Computed values

| formula | space group | case | functional | result | experiment |
|---|---|---|---|---|---|
| HfN (hafnium nitride) | No. 194 | - | PBEsol | modulus of rigidity 173 GPa; E-modulus 431 GPa | HfN (Fm-3m): Young's modulus = 420 GPa (ceramic, 298 K, stoichiometric, porosity unknown); HfN (cubic, Fm-3m): shear modulus = 202 GPa |
| Hf4GaGe | I422 | (112) surface | r2SCAN | work function φ 3.63 eV | - |